Calculated properties

With r²SCAN, we obtain for CoIr2 (space group R-3m, rhombohedral) (remark: the magnetic order is undecided) a magnetic moment of 0.71 Bohr magnetons per atom.

Calculations on kyawthuite (bismuth antimonate) (space group C2/c, monoclinic) with r²SCAN yield a ρ of 8.31 g/cc, an energy relative to competing phases of -73 meV atom⁻¹ and an E_coh of 4.21 eV per atom.

With HSEsol, we obtain for KCu3Ni3Sc(P2O7)4 (space group P2) a volume per atom of 10.7 Å^3/atom.

Calculations on CaGe2O5 (space group Pbam, orthorhombic) with HSE (remark: without LO-TO splitting) yield a highest-frequency Γ mode without LO–TO splitting of 803 1/cm.